Simulation summary

* GaScO₃ in P6₃cm: PBE0 magnetization M 0.0 Bohr magnetons per atom